Simulation summary

Q: What does r2SCAN+rVV10 give for baddeleyite-type ScOF?
A: The compression modulus is 158 GPa.

Q: What does r²SCAN give for the (011) surface of monoclinic LiYO2 in P21/c?
A: The surface energy per unit area is 0.9 J/m^2.

Q: What does r2SCAN+rVV10 give for a (210)-oriented surface of HfTc2Sb in Fm-3m?
A: The E$_{vac}$ − E$_{F}$ is 4.0 eV.

Q: What does r²SCAN give for the (100) surface of WSi in P213?
A: The E$_{vac}$ − E$_{F}$ is 4.3 eV.

Q: What does r2SCAN+rVV10 give for a (11$\bar{2}$3) slab of CrSe$_{7}$F$_{48}$ in R$\bar{3}$ (spin-paired calculation)?
A: The surface energy per unit area is 0.1 J/m^2.

Task: estimate the r²SCAN result for Cr23C6-type Ni$_{23}$B$_{6}$.
Answer: D$_{calc}$ 8.51 g/cm3, signed distance to the hull of all other phases (positive above) 29 meV/atom, atomization energy per atom 5.14 eV per atom and electronic DOS g(E$_{F}$) 0.74 per eV per atom

Task: estimate the r2SCAN+rVV10 result for Zn$_{2}$SnO$_{4}$ in R$\bar{3}$.
Answer: G-modulus 37 GPa and Young's modulus 98 GPa

Task: estimate the r2SCAN+U result for a (110) slab of α-MnMoO4-type CrVO$_{4}$.
Answer: anion-site hydrogen adsorption energy ΔE$_{ads}$ -0.35 eV

Q: What does HSE06 (on a learned potential's structures, which DFT didn't relax again where its forces were small, with any size correction from that potential's own relaxations, and in HSE06's lattice) give for monoclinic LaTaO$_{4}$?
A: The HSE06 diffusion barrier for interstitial copper along the most favourable path is 0.398 eV.

Q: What does HSE06 give for Ag2HgGeS4 in Pc?
A: The theoretical bandgap energy is 1.6 eV.

Task: estimate the RPBE result for the (110) surface of Sr3Rh4Ga4 in I-43m.
Answer: RPBE E$_{ads}$(N$_{2}$, molecular) -0.54 eV

Q: What does LDA give for Zr$_{6}$P$_{2}$O in C2/m?
A: The formation energy is -1.5 eV per atom.

Task: estimate the G0W0 with the Bethe-Salpeter equation (from r2SCAN) result for Na$_{2}$HfS$_{3}$ in C2/m (remark: estimated for the indirect exciton, with the direct one at 3.40 eV).
Answer: theoretical G0W0+BSE optical gap 3.25 eV

Task: estimate the r²SCAN result for the magnesium interstitial (Mg$_\text{i}$) in Ba$_{2}$Ru$_{7}$O$_{18}$ in P$\bar{1}$ (remark: may include the filling of a band).
Answer: binding energy of a single interstitial Mg atom 3.19 eV and voltage on addition of one Mg atom 1.59 V

Task: estimate the r²SCAN result for a (110) slab of Y$_{2}$MgGe$_{2}$ in P4/mbm.
Answer: surface energy per unit area 1.4 J/m^2

Q: What does the study of doping limits (r2SCAN+rVV10, against HSE06's band edges) give for CaIr$_{2}$P$_{2}$ in P3$_{2}$21?
A: The p-type Fermi-level pinning energy above the valence-band maximum is -1.15 eV.

Q: What does r²SCAN give for Cu3InO6 in C2/m?
A: The D$_{calc}$ is 5.48 g/cm3, the signed distance to the hull of all other phases (positive above) is 141 meV/atom and the atomization energy per atom is 3.90 eV per atom.

Task: estimate the r²SCAN result for HfNiRh$_{2}$ in P4/mmm.
Answer: G-modulus 103 GPa and Young's modulus 266 GPa

Task: estimate the r²SCAN result for CaMg$_{15}$B$_{144}$N$_{16}$ in R3m.
Answer: formation energy -0.4 eV per atom

Q: What does HSE06 give for Rb3ReN3 in P21/c?
A: The theoretical bandgap energy is 2.4 eV.

Task: estimate the r²SCAN result for Pb$_{16}$Zn$_{4}$Ti$_{4}$Nb$_{7}$SbO$_{48}$ in Cm.
Answer: D$_{calc}$ 8.17 g/cm3, signed distance to the hull of all other phases (positive above) 36 meV/atom and atomization energy per atom 5.30 eV per atom

Task: estimate the HSE06 result for Nd$_{3}$MoO$_{7}$ in P2$_{1}$2$_{1}$2$_{1}$.
Answer: atomic volume 14 Å³ per atom

Task: estimate the r2SCAN+rVV10 result for Ca$_{2}$RhZn$_{3}$ in R$\bar{3}$m.
Answer: elongation of the Wulff polyhedron 1.09, Wulff shape flatness 1, Wulff area ratio A$_{hkl}$/A$_{total}$ for the dominant form 29 %, average surface energy of the equilibrium crystal shape 1.065 J/m^2, formation energy of a 5 nm nanoparticle -0.253 eV per atom and particle sphericity from the Wulff construction 0.97

Q: What does r2SCAN+U, scaled to measurement give for MgZr$_{2}$O$_{5}$ in Cmcm?
A: The E$_{em}$(Mn²⁺) from r²SCAN+U is 1.88 eV.